crystal	theory	remark	result
the gas-phase insertion TaH3Cp2 + SiCl2 → TaH2(SiHCl2)Cp2	ωB97M-V//ωB97X-D3(BJ)	this method missed its lab check on transition metals' reaction enthalpies	heat of reaction ΔH at 298 K -213.9 kJ/mol; Gibbs free energy of the products relative to the reactants at 100 °C and 1 bar -145.5 kJ/mol; Gibbs free energy of the products relative to the reactants at 200 °C and 1 bar -126.8 kJ/mol; Gibbs free energy of the products relative to the reactants at 300 °C and 1 bar -108.2 kJ/mol; Gibbs free energy of the products relative to the reactants at 400 °C and 1 bar -89.8 kJ/mol
insertion reaction Al(CH₃)₂Cl + SiHCl → Al(SiHCl₂)(CH₃)₂ in the gas phase	CCSD(T)//ωB97X-D3(BJ)	-	heat of reaction ΔH at 298 K -110.0 kJ/mol